At the r2SCAN level, VRu3Ta2N6 [P-6m2] shows a mass density of 10.74 g/cm³, an average nearest-neighbor distance of 2.073 Å, a unit cell dimension a of 2.971 Å, a cell parameter along the c axis of 16.18 Å and a Ru-site bond length averaged over the 6 nearest neighbours of 2.236 Å.
According to r2SCAN, TiHfBS [R3m] has a mass density of 7.654 g/cm³, an average nearest-neighbor distance of 2.354 Å, a unit cell dimension a of 3.366 Å, a cell parameter along the c axis of 17.86 Å and a B-site bond length averaged over the 6 nearest neighbours of 2.303 Å.
According to r2SCAN, HfSiS4 [I41/amd] has a mass density of 4.440 g/cm³, an average nearest-neighbor distance of 2.204 Å, a unit cell dimension a of 8.245 Å, a cell parameter along the c axis of 7.368 Å and a mean first-shell distance ⟨R⟩ for the S site of 2.116 Å.
At the r2SCAN level, GaZnAsS [R3m] shows a mass density of 4.726 g/cm³, an average nearest-neighbor distance of 2.376 Å, a unit cell dimension a of 3.922 Å, a cell parameter along the c axis of 19.16 Å and a Zn-site bond length averaged over the 4 nearest neighbours of 2.407 Å.
At the r2SCAN level, CuAu-I ordered InGaAs2 [P-4m2] shows a mass density of 5.436 g/cm³, an average nearest-neighbor distance of 2.518 Å, a unit cell dimension a of 4.155 Å, a cell parameter along the c axis of 5.918 Å and a closest interatomic contact involving gallium of 2.484 Å.
At the r2SCAN level, AuV [P4/nmm] shows a mass density of 13.27 g/cm³, an average nearest-neighbor distance of 2.672 Å, a unit cell dimension a of 3.201 Å, a cell parameter along the c axis of 6.057 Å and a V-site bond length averaged over the 14 nearest neighbours of 2.874 Å.
At the r²SCAN+D3(BJ) level, BeSe [P63/mmc] shows a mass density of 5.025 g/cm³, an average nearest-neighbor distance of 2.441 Å, a unit cell dimension a of 3.490 Å, a cell parameter along the c axis of 5.511 Å and a closest interatomic contact involving beryllium of 2.441 Å. In the lab, BeSe (sphalerite, F-43m) shows a density of 4.315 g/cm³.
According to r2SCAN, Zr3CoNi2Si3 [P-62m] has a mass density of 6.715 g/cm³, an average nearest-neighbor distance of 2.493 Å, a unit cell dimension a of 6.371 Å, a cell parameter along the c axis of 3.758 Å and a Si-site bond length averaged over the 12 nearest neighbours of 2.735 Å.
At the PBEsol level, AgKB2O4 [Cm] shows a mass density of 3.192 g/cm³, an average nearest-neighbor distance of 1.683 Å, a unit cell dimension a of 11.26 Å, a b lattice parameter of 4.048 Å, a cell parameter along the c axis of 5.847 Å and a β (conventional cell) of 114.7 °.
At the PBEsol level, Cr2MnMo3V6 [Cmmm] shows a mass density of 8.064 g/cm³, an average nearest-neighbor distance of 2.538 Å, a unit cell dimension a of 4.177 Å, a b lattice parameter of 12.53 Å, a cell parameter along the c axis of 5.919 Å and an average bond length from Cr to its 8 closest atoms of 2.524 Å.
According to PBEsol, SnSrSe2 [P4/mmm] has a mass density of 5.374 g/cm³, an average nearest-neighbor distance of 3.040 Å, an average bond length from Sn to its 6 closest atoms of 3.042 Å and an average bond length from Sr to its 6 closest atoms of 3.042 Å.
At the r2SCAN level, AlAuSe2 [P42/m] shows a mass density of 5.433 g/cm³, an average nearest-neighbor distance of 2.432 Å, a unit cell dimension a of 6.091 Å and a cell parameter along the c axis of 6.291 Å.
According to r2SCAN, breithauptite (NiSb) [P63/mmc] has a mass density of 8.752 g/cm³, an average nearest-neighbor distance of 2.584 Å, a unit cell dimension a of 3.928 Å, a cell parameter along the c axis of 5.125 Å and a Sb-site bond length averaged over the 6 nearest neighbours of 2.605 Å. Experimentally, NiSb (P63/mmc) has a density of 8.74 g/cm³ (breithauptite, X-ray density) and a = 3.942, c = 5.155 Å (NiAs type).
At the r2SCAN level, ZnCuNi2 [C2/m] shows a mass density of 9.102 g/cm³, an average nearest-neighbor distance of 2.499 Å, a unit cell dimension a of 8.300 Å, a b lattice parameter of 2.537 Å, a cell parameter along the c axis of 4.343 Å and a β (conventional cell) of 100.7 °.
At the r2SCAN level, NiPdSi4 [P4/mmm] shows a mass density of 5.309 g/cm³, an average nearest-neighbor distance of 2.376 Å, an average bond length from Ni to its 8 closest atoms of 2.353 Å and an average bond length from Pd to its 8 closest atoms of 2.488 Å.
According to r2SCAN, CaLuGaSi [Amm2] has a mass density of 5.729 g/cm³, an average nearest-neighbor distance of 2.760 Å, a unit cell dimension a of 3.946 Å, a b lattice parameter of 4.303 Å, a cell parameter along the c axis of 10.68 Å and a Lu-site bond length averaged over the 7 nearest neighbours of 3.035 Å.
According to r2SCAN, ZnTl2Cl2 [I4/mmm] has a mass density of 4.950 g/cm³, an average nearest-neighbor distance of 3.231 Å, a unit cell dimension a of 5.238 Å, a cell parameter along the c axis of 13.33 Å and a Zn-site bond length averaged over the 16 nearest neighbours of 4.192 Å.
According to r2SCAN, Fe2YMg2 [I4/mmm] has a mass density of 4.177 g/cm³, an average nearest-neighbor distance of 2.577 Å, a unit cell dimension a of 4.143 Å, a cell parameter along the c axis of 11.54 Å and a Fe-site bond length averaged over the 5 nearest neighbours of 2.633 Å.
According to PBEsol, V3Si2 [P4/mbm] has a mass density of 5.417 g/cm³, an average nearest-neighbor distance of 2.394 Å, a unit cell dimension a of 6.316 Å, a cell parameter along the c axis of 3.212 Å and a mean first-shell distance ⟨R⟩ for the V site of 2.466 Å.
At the HSE06 level, La4S4TeSe [C2/m] shows a mass density of 4.273 g/cm³, an average nearest-neighbor distance of 2.908 Å, a unit cell dimension a of 7.074 Å, a b lattice parameter of 14.17 Å, a cell parameter along the c axis of 7.075 Å and a β (conventional cell) of 102.6 °.
At the HSE06 level, ZnK2Cl4 [I4/mmm] shows a mass density of 2.479 g/cm³, an average nearest-neighbor distance of 2.644 Å, a unit cell dimension a of 4.985 Å, a cell parameter along the c axis of 15.39 Å and a K-site bond length averaged over the 9 nearest neighbours of 3.380 Å.
According to r2SCAN, Ta2Ti3CN4 [P3m1] has a mass density of 9.182 g/cm³, an average nearest-neighbor distance of 2.170 Å, a unit cell dimension a of 2.938 Å, a cell parameter along the c axis of 13.88 Å and a Ti-site bond length averaged over the 6 nearest neighbours of 2.182 Å.
According to r2SCAN, Hf4TiTaSi4 [P4/m] has a mass density of 10.24 g/cm³, an average nearest-neighbor distance of 2.571 Å, a unit cell dimension a of 6.796 Å, a cell parameter along the c axis of 3.702 Å and an average bond length from Hf to its 6 closest atoms of 2.739 Å.
At the r2SCAN level, AgCuO [Cmcm] shows a mass density of 7.574 g/cm³, an average nearest-neighbor distance of 2.011 Å, an average bond length from Cu to its 2 closest atoms of 1.815 Å and an average bond length from Ag to its 2 closest atoms of 2.402 Å.
According to r2SCAN, GaBiSeO6 [P312] has a mass density of 6.963 g/cm³, an average nearest-neighbor distance of 1.889 Å, a unit cell dimension a of 5.009 Å, a cell parameter along the c axis of 4.979 Å and a Se-site bond length averaged over the 6 nearest neighbours of 1.809 Å.
At the r2SCAN level, Pt2NiNb [Pmmn] shows a mass density of 15.49 g/cm³, an average nearest-neighbor distance of 2.677 Å, a unit cell dimension a of 4.442 Å, a b lattice parameter of 5.437 Å, a cell parameter along the c axis of 4.812 Å and a Pt-site bond length averaged over the 12 nearest neighbours of 2.746 Å.
According to r2SCAN, In2MgGeN4 [I-4] has a mass density of 5.864 g/cm³, an average nearest-neighbor distance of 1.975 Å, a unit cell dimension a of 4.767 Å, a cell parameter along the c axis of 9.537 Å and an In-site bond length averaged over the 4 nearest neighbours of 2.165 Å.
At the r2SCAN level, ScAlO3 [Pm-3m] shows a mass density of 4.238 g/cm³, an average nearest-neighbor distance of 1.954 Å, a unit cell dimension a of 3.609 Å and a Sc-site bond length averaged over the 12 nearest neighbours of 2.552 Å. In the lab, ScAlO3 (perovskite, Pnma) shows a density of 4.28 g/cm³.
At the PBEsol level, SrC2 [C2/m] shows a mass density of 3.308 g/cm³, an average nearest-neighbor distance of 1.751 Å, a unit cell dimension a of 7.483 Å, a b lattice parameter of 4.038 Å, a cell parameter along the c axis of 7.778 Å and a β (conventional cell) of 107.5 °. As measured, SrC2 (I4/mmm) has a density of 3.26 g/cm³ (X-ray density).
At the r2SCAN level, GaAgSe2 [P-4m2] shows a mass density of 5.614 g/cm³, an average nearest-neighbor distance of 2.488 Å, a unit cell dimension a of 3.954 Å, a cell parameter along the c axis of 6.350 Å and a closest interatomic contact involving silver of 2.638 Å. Experimentally, GaAgSe2 (I-42d) has a density of 5.71 g/cm³ (single crystal).
According to r2SCAN, AlInNa2Se2S2 [C2] has a mass density of 3.251 g/cm³, an average nearest-neighbor distance of 2.452 Å, a unit cell dimension a of 9.124 Å, a b lattice parameter of 9.829 Å, a cell parameter along the c axis of 6.458 Å and a β (conventional cell) of 133.7 °.
At the HSE06 level, LuGa2N3 [Imm2] shows a mass density of 7.568 g/cm³, an average nearest-neighbor distance of 1.987 Å, a unit cell dimension a of 3.326 Å, a b lattice parameter of 10.09 Å, a cell parameter along the c axis of 4.663 Å and a Ga-site bond length averaged over the 4 nearest neighbours of 1.972 Å.